crystal  symmetry  system  theory  remark  result  experimental value
Zr3B3N  Cmcm  -  GGA-PBEsol  -  calculated density 6.60 g/cc; E$_{compound}$ − E$_{competing}$ phases 38 meV/atom; N(E$_F$) 0.27 per eV per atom  -
NiPdO$_3$  R$\bar{3}$  start: r²SCAN  DFT (r2SCAN)  -  energy gap E$_g$ of the r²SCAN calculation used as input to G₀W₀ 1.40 eV  -
KTaMoO$_6$  P3  -  r²SCAN  -  ΔH$_f$ -2.51 eV atom⁻¹  -
PbSnGe2Te4  R3m  (11-20) surface  r²SCAN  -  surface energy 0.29 J/m2  -
B2 MnNi  Pm-3m  -  r²SCAN  -  net magnetic moment μ 2.40 μ_B/atom  -
Be$_3$CoS$_4$  P$\bar{4}$3m  temperature: 300  r²SCAN  without scattering by spins  largest principal value of the r2SCAN BTE lattice thermal conductivity tensor at 300 K 54.06 W m⁻¹ K⁻¹; κ$_L$ (avg., isotopically pure, 300 K, r2SCAN-BTE) 55.25 W m⁻¹ K⁻¹; a-axis lattice thermal conductivity at 300 K (r2SCAN, phonon BTE) 54.06 W m⁻¹ K⁻¹; r2SCAN lattice thermal conductivity κ$_L$ in the b direction at 300 K from the phonon Boltzmann equation 54.06 W m⁻¹ K⁻¹; c-axis κ$_{lat}$ at 300 K from first-principles Boltzmann transport (r²SCAN) 54.06 W m⁻¹ K⁻¹  -
Na16In4GeTe12  I23  -  r²SCAN  -  net magnetic moment μ 0.00 μ_B/atom  -
3R-WSe2  R3m  carriers: electrons  PBEsol, with HSE06's band energies  not converged  electron mobility along the highest-mobility axis (full matrix elements) 920 cm2/V·s; basal-plane electron mobility (tetragonal, trigonal or hexagonal crystal) 890 cm2/V·s; electron mobility μ$_n$ parallel to c (tetragonal, trigonal or hexagonal symmetry) 920 cm2/V·s; electron weighted mobility μ$_w$ (mobility × DOS mass^(3/2)) 1000 cm2/V·s; electron transport lifetime τ$_{tr}$ 250 fs  -
MgZr7O15  P-1  (1-10) surface  r²SCAN  -  surface energy 1.24 J/m2  -
TlAg$_4$In$_3$S$_8$ (001) surface  P$\bar{4}$m2  -  r2SCAN+rVV10  may be polar  surface energy 1.06 J/m2  -
Ba$_2$In$_2$O$_4$(O$_2$)  Amm2  -  r2SCAN, at 300 K with vibrations  -  equilibrium volume at 300 K (r2SCAN + phonons) 15.73 Å^3/atom  -
LiAlGe  F-43m  temperature: 300  r²SCAN  -  c-axis κ$_{lat}$ at 300 K from first-principles Boltzmann transport (r²SCAN) 18.77 W m⁻¹ K⁻¹; lattice thermal conductivity enhancement on isotopic purification at 300 K (r2SCAN) 5.4 %  -
GeSi$_4$O$_2$S$_4$  I$\bar{4}$m2  -  r²SCAN  -  calculated density 2.28 g/cc; E$_{compound}$ − E$_{competing}$ phases 151 meV/atom; energy of cohesion 4.73 eV atom⁻¹  -
Ca$_2$Th$_3$BAs$_3$  P6$_3$/mcm  spin-orbit: if heavy  the Boltzmann equation for a metal (r2SCAN, scaled by Ziman's formula, with PBEsol's spin-orbit correction)  -  phonon contribution to the resistivity at 77 K from Ziman's formula with the r2SCAN functional and any spin-orbit coupling (SOC) correction 29.47 micro-ohm cm  -
KMg$_2$ScSe$_2$S$_2$  P$\bar{3}$m1  -  r²SCAN  -  ΔH$_f$ -1.72 eV atom⁻¹  -
Ba$_2$AuP  I4$_1$/amd  -  r2SCAN's bands fitted to HSE06's (with spin-orbit coupling)  -  electronic band gap used (HSE06 hybrid functional, spin-orbit effects included) 0.85 eV  -
InSnGeAs  R3m  -  r2SCAN+rVV10  -  K$_0$ 58 GPa  -
Co3GeSi5  P3m1  -  r²SCAN  -  ratio of the two largest principal plasma energies (smaller/larger) 1; fraction of incident solar radiation absorbed by a flat surface 43 %; T$_{vis}$ (daylight, 10 nm thick film) 53 %; −Re(ε)/Im(ε) at a wavelength of 555 nm 0.00; reflectance R at λ = 555 nm 28 %; difference in %R between polarizations (λ = 555 nm) 0 points  -
ZrPd$_2$Pt  Cmcm  spin-orbit: if heavy  the Boltzmann equation for a metal (r2SCAN, scaled by Ziman's formula, with PBEsol's spin-orbit correction)  -  phonon contribution to the resistivity at 77 K from Ziman's formula with the r2SCAN functional and any spin-orbit coupling (SOC) correction 2.87 micro-ohm cm  -
BiSbSe3S  Cm  -  r2SCAN+rVV10  -  calculated density 6.20 g/cc; E$_{compound}$ − E$_{competing}$ phases 9 meV/atom; energy of cohesion 3.06 eV atom⁻¹  -
HfSi3  Cmcm  -  r²SCAN  -  net magnetic moment μ 0.00 μ_B/atom  -
Zn2Si5O12  P212121  -  r²SCAN  -  total (electronic + ionic) dielectric constant 4.8  -
As$_4$S$_5$ (tetraarsenic pentasulfide)  P2$_1$/m  -  full matrix elements in PBEsol, on HSE06's bands  -  hole mobility calculated with full matrix elements 6 cm2/V·s  -
TiWSi$_4$  P4/mmm  -  r²SCAN  -  modulus of rigidity (G) 148 GPa; Young's modulus E 351 GPa  -
KAlSb$_4$  Pnma  temperature: 300  Boltzmann equation in r2SCAN+rVV10  -  average lattice thermal conductivity at 300 K from the Boltzmann transport equation with r2SCAN 1.59 W m⁻¹ K⁻¹; smallest eigenvalue of the κ$_L$ tensor at 300 K (r2SCAN-BTE) 0.79 W m⁻¹ K⁻¹; ratio of maximum to minimum directional lattice thermal conductivity at 300 K from the Boltzmann transport equation with the r2SCAN functional 4.03; r2SCAN BTE mode-averaged phonon linewidth normalized by frequency at 300 K 1.50 %; r2SCAN BTE coherent share of κ$_{lat}$ at 300 K 5.02 %  -
3R-molybdenum(IV) selenide  R3m  -  r2SCAN+rVV10  -  ΔH$_f$ -0.75 eV atom⁻¹  MoSe2 (P63/mmc): formation enthalpy -234.4 kJ/mol, or -0.8098 eV/atom (298 K, fluorine combustion calorimetry)
VOF (vanadium(III) oxyfluoride)  Pnma  -  r2SCAN+U  -  calculated minimum direct band gap 1.07 eV  -
pyrochlore lutetium stannate  -  -  r2SCAN, without spin-orbit coupling  -  electron effective mass m* 0.34 m_e  -
SbBO$_4$  I4$_1$/amd  temperature: 300  Boltzmann equation in the hybrid HSE06  -  direction-averaged lattice thermal conductivity κ$_{lat}$ at 300 K from the HSE06 phonon BTE 24.07 W m⁻¹ K⁻¹; phonon thermal conductivity κ$_{ph}$ at 300 K in the direction of poorest heat conduction, calculated with HSE06 21.8 W m⁻¹ K⁻¹; max-to-min anisotropy ratio of the phonon thermal conductivity at 300 K from HSE06 BTE calculations 1.31; mode-averaged relative phonon linewidth ⟨Γ/ω⟩ (HSE06 + BTE, 300 K) 0.94 %; κ$_C$/(κ$_P$ + κ$_C$) at 300 K (phonon BTE, HSE06) 1.95 %  -
PbTh$_2$O$_2$  I4/mmm  -  HSE06 with spin-orbit coupling  -  reciprocal-space spacing of the Weyl points (WPs) closest to the Fermi level with the HSE06 hybrid functional 0.00 Å⁻¹; common logarithm of the number of conduction electrons per cubic centimetre at 300 K at the HSE06 level 19.5  -
Si$_2$Te$_3$ (silicon sesquitelluride)  C2  -  HSE06+D3  -  calculated minimum direct band gap 1.74 eV; calculated density 4.87 g/cc; E$_{compound}$ − E$_{competing}$ phases 11 meV/atom  Si2Te3 (P-31c): density 4.39 g/cm³; Si2Te3 (hexagonal, P-31c): band gap 1.89 eV
GaP3N6  P1  temperature: 300  r²SCAN  -  c-axis κ$_{lat}$ at 300 K from first-principles Boltzmann transport (r²SCAN) 53.13 W m⁻¹ K⁻¹  -